Simulation summary

r2SCAN+rVV10 gives a structurally rearranged OH-functionalized amorphous InGaZnO₄ surface following OH-to-Br ligand exchange at 6.9 nm⁻² (lateral cell area of 1.16 nm²) (remark: a rebuilt layer, which a real surface needn't reach; from a provisional projection; one patch of a glass that a learned potential made) a mean ICOHP of the intact back bonds to O before the modification (surface Ga bonded to 1 Br of the added atoms) of -5.94 eV and a mean ICOHP of the intact back bonds to O after the modification (surface Ga bonded to 1 Br of the added atoms) of -5.81 eV. PBEsol predicts that a vacancy–Si defect pair (V_{Ti}–Si_{Ti}) in anatase titania (space group I4₁/amd, no. 141) (most stable configuration on the diffusion path) (remark: a rival form or path lies close; not checked against measurements) has a lowest principal value of the elastic dipole (positive if it expands the crystal) (charge -4, Fermi level at the valence band top) of -10.5 eV, a middle principal value of the elastic dipole (positive if it expands the crystal) (charge -4, Fermi level at the valence band top) of 3.1 eV and a highest principal value of the elastic dipole (positive if it expands the crystal) (charge -4, Fermi level at the valence band top) of 5.6 eV. transition-state theory with Eckart tunneling on PW6B95-D3(BJ)//ωB97X-D3(BJ) gives the gas-phase reaction SiCl(CH3)3 + B(OH)(OSiH3)2 → Si(CH3)3(OB(OSiH3)2) + HCl (second reactant: a molecular model of boron's hydroxyl; surface modeled: silica) (remark: not checked against measurements) a log10 of the rate constant in cm³ molecule⁻¹ s⁻¹ (100 °C, high-pressure limit) of -32.4, a log10 of the rate constant in cm³ molecule⁻¹ s⁻¹ (200 °C, high-pressure limit) of -28.8, a log10 of the rate constant in cm³ molecule⁻¹ s⁻¹ (300 °C, high-pressure limit) of -26.5 and a log10 of the rate constant in cm³ molecule⁻¹ s⁻¹ (400 °C, high-pressure limit) of -24.8. PBEsol gives Lu₂MgGe₂ (space group P4/mbm, no. 127) (r2SCAN lattice parameters and atomic positions) a product ρλ of resistivity and mean free path (constant mean free path, along a) of 38.5 ×10⁻¹⁶ Ω m², a product ρλ of resistivity and mean free path (constant mean free path, along c) of 19.8 ×10⁻¹⁶ Ω m² and a product ρλ of resistivity and mean free path (constant mean free path, from the conductivity's mean over directions) of 29.3 ×10⁻¹⁶ Ω m². ωB97M-V/C-PCM//B3LYP-D4 predicts that the breaking of the In-Sb bond in a cluster model of InSb, InCl₂(H₂O)-SbH₂, on reaction with HBr in the aqueous phase (with 3 extra explicit solvent waters and 1 molar etchant (already assembled), an alternative to the lowest-lying pathway found, new ligand first attaches to the metal center) (remark: this method missed its lab check; the metal has fewer neighbors than in many solids, so may react far more easily than its film; the metal may hold too few waters; ωB97M-V's barriers on metals are below measured ones) has a Gibbs energy barrier at 25 °C (largest rise from the reactants or any minimum reached first) of 105.9 kJ/mol. r2SCAN gives an O vacancy (charge +1; the missing O was bonded to 1 In and 2 Ga; nearest metals Ga at 1.9 Å, In at 2.6 Å, Ga at 2.8 Å, In at 3.2 Å and Ga at 3.5 Å) in amorphous oxide with a metal composition of In:Ga:Zn = 2:3:1 (remark: not checked against measurements; a learned potential made the glass; it may ionize in a larger cell; this form is never the stable one in HSE06) a standard deviation of the whole ESR pattern from In, Ga and H hyperfine splittings of 91.8 mT, a standard deviation of the whole ESR pattern from In, Ga and H hyperfine splittings (without the nucleus that adds most) of 50.0 mT and a participation ratio of the spin (as a share of a cell of about 170 atoms) of 0.053. PBE0-D3(BJ)/SMD//B3LYP-D4 predicts that the aqueous cleavage of the Al-F bond of AlF2(H2O)3-F by F⁻ (3 additional explicit waters, etchant concentration 1 mol/L, via initial coordination of the entering group to the metal) (remark: this method missed its lab check; ωB97M-V's barriers on metals are below measured ones) has a Gibbs energy barrier at 25 °C (largest rise from the reactants or any minimum reached first) of 48.4 kJ/mol and a log10 of the Eyring rate per bond in s⁻¹ (25 °C, 1 mol/L of etchant) of 4.3. HISS predicts that O-vacancy defect near the interface of an amorphous SiO₂ film on amorphous InGaZnO₄ (interface 1, depth 6.4 Å into a-InGaZnO₄, CN(Ga) = 1, CN(In) = 1, CN(Zn) = 1) (remark: one site in one model; one charge is only metastable; the glass itself may hold the carrier; a nearby site is lower; a lower state of another sort isn't counted; a lower structure may be missing; the same calculation in HSE06 missed its lab check) has a transition level above valence band of amorphous InGaZnO4 (+2/+1) of 3.77 eV. PBEsol (partly with r2SCAN force constants) + T-matrix predicts that an Ag-on-Al substitution (Ag_{Al}) in α-aluminium oxide (defect charge -2, Ag relaxes away from the ideal site) (remark: not checked against measurements; the defect's scattering is probably a little low; a weak resonance can come from the cell's size) has a resonant phonon-scattering frequency of 2.5 THz. a collision-limit estimate on r2SCAN-D4//PBE0-D3(BJ) gives the gas-phase reaction ZrHCl3 → ZrHCl2 + Cl (remark: not checked against measurements) a log10 of an upper bound on the high-pressure rate constant in s⁻¹ (200 °C) of -37.9, a log10 of an upper bound on the high-pressure rate constant in s⁻¹ (300 °C) of -28.3 and a log10 of an upper bound on the high-pressure rate constant in s⁻¹ (400 °C) of -21.5. r2SCAN + SOC predicts that Y₂Ni₂In (space group P4/mbm, no. 127) (r2SCAN lattice parameters and atomic positions) has a mean Fermi velocity of 4.42 ×10⁵ m/s. harmonic transition-state theory on optB88-vdW//rev-vdW-DF2 predicts that *CH₃C(CH₂)CH₃ → *CH₃C(CH₂)CH₂ + *H over Mo(321) (remark: the same calculation in rev-vdW-DF2 missed its lab check on barriers) has a log10 of the forward rate constant in s⁻¹ (200 °C) of 10.2, a log10 of the forward rate constant in s⁻¹ (300 °C) of 10.6, a log10 of the forward rate constant in s⁻¹ (400 °C) of 10.9, a log10 of the backward rate constant in s⁻¹ (300 °C, per site at unit coverages) of 2.4 and a log10 of the reaction probability per collision from the gas (300 °C) of 0.0.